{"formula": "La₄BiTe₂Se", "sg": "P2/m, no. 10", "xc": "r²SCAN+rVV10", "permittivity at 633 nm (ε1)": 4.8, "permittivity at 633 nm (ε2)": 4.2}
{"formula": "Pu₅Os₃", "sg": "I4/mcm, no. 140", "xc": "r2SCAN", "permittivity at 633 nm (ε1)": 0.49, "permittivity at 633 nm (ε2)": 29}
{"formula": "Ni2IrZn", "sg": "Cmmm", "xc": "r2SCAN", "permittivity at 633 nm (ε1)": -12, "permittivity at 633 nm (ε2)": 21}
{"formula": "Mg₃Pt₅", "sg": "Pbam, no. 55", "xc": "r2SCAN", "permittivity at 633 nm (ε1)": -9.0, "permittivity at 633 nm (ε2)": 23}
{"formula": "La₃Ni₃Ga", "sg": "Cmcm, no. 63", "xc": "r2SCAN", "permittivity at 633 nm (ε1)": -3.7, "permittivity at 633 nm (ε2)": 21}
{"formula": "Fe₂Si", "sg": "Cmcm, no. 63", "xc": "r2SCAN", "permittivity at 633 nm (ε1)": -1.1, "permittivity at 633 nm (ε2)": 16}
{"formula": "ordered V₂Sn₀.₅Ge₀.₅N", "sg": "P6̄m2, no. 187", "xc": "r2SCAN", "permittivity at 633 nm (ε1)": -1.2, "permittivity at 633 nm (ε2)": 16}
{"formula": "MgPd2Zn3", "sg": "C2/m", "xc": "r2SCAN", "permittivity at 633 nm (ε1)": -13, "permittivity at 633 nm (ε2)": 11}
{"formula": "Sc4AlGeN2", "sg": "P-6m2", "xc": "r2SCAN", "permittivity at 633 nm (ε1)": 0.05, "permittivity at 633 nm (ε2)": 11}
{"formula": "Y2Pt4Ge3Si", "sg": "P-4m2", "xc": "r2SCAN", "permittivity at 633 nm (ε1)": -1.0, "permittivity at 633 nm (ε2)": 13}
{"formula": "Mg3Ni20P6", "sg": "Fm-3m", "xc": "r2SCAN", "permittivity at 633 nm (ε1)": -5.4, "permittivity at 633 nm (ε2)": 15}
{"formula": "ZrRh₂Cu", "sg": "Fm3̄m, no. 225", "xc": "r2SCAN", "permittivity at 633 nm (ε1)": 3.6, "permittivity at 633 nm (ε2)": 17}
{"formula": "MgTi₂Ir₃", "sg": "P4/mmm, no. 123", "xc": "r2SCAN", "permittivity at 633 nm (ε1)": 11, "permittivity at 633 nm (ε2)": 24}
{"formula": "Ba3Mg9Zn2", "sg": "Immm", "xc": "r2SCAN", "permittivity at 633 nm (ε1)": -11, "permittivity at 633 nm (ε2)": 13}
{"formula": "BaNi₄Sb₁₂", "sg": "Im3̄, no. 204", "xc": "r2SCAN", "permittivity at 633 nm (ε1)": 0.64, "permittivity at 633 nm (ε2)": 24}
{"formula": "V₂MnFe", "sg": "P4/mmm, no. 123", "xc": "r2SCAN", "permittivity at 633 nm (ε1)": 5.3, "permittivity at 633 nm (ε2)": 18}
{"formula": "Ta₂Ru₅P", "sg": "Pbam, no. 55", "xc": "r2SCAN", "permittivity at 633 nm (ε1)": 18, "permittivity at 633 nm (ε2)": 26}
{"formula": "RhCu", "sg": "R3̄m, no. 166", "xc": "r2SCAN", "permittivity at 633 nm (ε1)": -16, "permittivity at 633 nm (ε2)": 17}
{"formula": "La4CoPt", "sg": "C2/c", "xc": "r2SCAN", "permittivity at 633 nm (ε1)": 0.63, "permittivity at 633 nm (ε2)": 18}
{"formula": "Pu₅Ru₃", "sg": "I4/mcm, no. 140", "xc": "r2SCAN", "permittivity at 633 nm (ε1)": -2.4, "permittivity at 633 nm (ε2)": 31}
{"formula": "CuInGa", "sg": "P4₂/mmc, no. 131", "xc": "r2SCAN", "permittivity at 633 nm (ε1)": -19, "permittivity at 633 nm (ε2)": 31}
{"formula": "CaCd₂", "sg": "P6₃/mmc, no. 194", "xc": "r2SCAN", "permittivity at 633 nm (ε1)": -12, "permittivity at 633 nm (ε2)": 15}
{"formula": "Cs₂RbSnSb₂", "sg": "Ibam, no. 72", "xc": "r²SCAN+rVV10", "permittivity at 633 nm (ε1)": 6.6, "permittivity at 633 nm (ε2)": 5.5}
{"formula": "Mg₅Ag₂Ga", "sg": "Pbam, no. 55", "xc": "r2SCAN", "permittivity at 633 nm (ε1)": -27, "permittivity at 633 nm (ε2)": 21}